1. LaBiAl2O6 (space group I-42m, No. 121): DFT (PBEsol) (remark: doubtful) hole mass (harmonic mean over directions) 1.311 m_e
2. Mg6CdZnSe8 (space group Cmmm), -1% biaxial strain in the (100) plane: DFT (LDA) (remark: doubtful: the gap is so narrow that the bands may be inverted) hole mass (harmonic mean over directions) 0.419 m_e
3. YSc2In2N5 (space group R3m, No. 160): DFT (r2SCAN) hole mass (harmonic mean over directions) 0.432 m_e
4. NbOBr3 (space group C2/m): rVV10 (remark: doubtful) hole mass (harmonic mean over directions) 0.985 m_e
5. berlinite (aluminium orthophosphate): DFT (PBE) (remark: doubtful) hole mass (harmonic mean over directions) 3.804 m_e
6. InB2AlP4 (space group Amm2, No. 38), under uniaxial strain of +1% in the [001] direction: DFT (PBEsol) (remark: doubtful: the gap is so narrow that the bands may be inverted) hole mass (harmonic mean over directions) 0.264 m_e
7. In2AlGaSSe3 (space group P3m1, No. 156), under uniaxial strain of +1.6% in the [1-100] direction, other dimensions fixed: DFT (LDA) hole mass (harmonic mean over directions) 0.171 m_e
8. AlYSc2O6 (space group R32, No. 155): DFT (r2SCAN) hole mass (harmonic mean over directions) 0.820 m_e